According to BEEF-vdW, CaPd2AgZn2 (space group P-3m1) has a lowest optical phonon frequency at Γ (imaginary shown as negative) of 52.68 cm⁻¹. According to LDA, Heusler TiFe2Sn (applied [001]–[110] shear of +5.4%) has a lowest optical phonon frequency at Γ (imaginary shown as negative) of 230.3 cm⁻¹. At the PBEsol level, tetragonal Na2Mg2PAs (space group P4mm, no. 99) shows a lowest optical phonon frequency at Γ (imaginary shown as negative) of 81.95 cm⁻¹. At the PBEsol level, tetragonal WCuNi2 (space group I-4m2, no. 119) shows a lowest optical phonon frequency at Γ (imaginary shown as negative) of 173.2 cm⁻¹, a phonon-limited basal-plane resistivity at 300 K of 30.07 μΩ cm, a c-axis resistivity due to electron-phonon scattering at 300 K of 156.4 μΩ cm, a λ_e-ph of 0.488 and an electronic mean free path ℓ at 300 K of 3.210 nm. According to PET-OMat-S (machine-learned potential), rhombohedral BaMgAu2 (space group R-3m, no. 166) has a lowest optical phonon frequency at Γ (imaginary shown as negative) of 64.87 cm⁻¹. At the BEEF-vdW level, tetragonal SrCa3S4 (space group P4/mmm, no. 123) (ε_[110] = -0.75%, uniaxial) shows a lowest optical phonon frequency at Γ (imaginary shown as negative) of 73.16 cm⁻¹. At the PBEsol level, tetragonal ScRhIn5 (space group P4/mmm, no. 123) shows a lowest optical phonon frequency at Γ (imaginary shown as negative) of 76.49 cm⁻¹, a phonon-limited basal-plane resistivity at 300 K of 13.57 μΩ cm, a c-axis resistivity due to electron-phonon scattering at 300 K of 20.42 μΩ cm, a λ_e-ph of 0.281 and an electronic mean free path ℓ at 300 K of 11.51 nm. According to SevenNet-0 (machine-learned potential), TiPd3Si8 (space group Pm-3m) has a lowest optical phonon frequency at Γ (imaginary shown as negative) of -46.32 cm⁻¹. At the r²SCAN level, cubic MgTiF6 (space group Fm-3m, no. 225) shows a lowest optical phonon frequency at Γ (imaginary shown as negative) of -33.17 cm⁻¹, a one-third of the trace of the high-frequency dielectric tensor of 2.138, a long-wavelength refractive index n_∞ averaged over polarisation directions of 1.462 and a double refraction (n_e − n_o) of 0.000. According to PBEsol, orthorhombic Ba2Mn2FeCoP4 (space group C222, no. 21) (at 3 GPa) has a lowest optical phonon frequency at Γ (imaginary shown as negative) of 100.9 cm⁻¹. At the SevenNet-l3i5 (machine-learned potential) level, Sc2MgSe4 (space group R3m) shows a lowest optical phonon frequency at Γ (imaginary shown as negative) of 46.42 cm⁻¹. At the PBEsol level, rhombohedral CSi9 (space group R3m, no. 160) shows a lowest optical phonon frequency at Γ (imaginary shown as negative) of 79.58 cm⁻¹.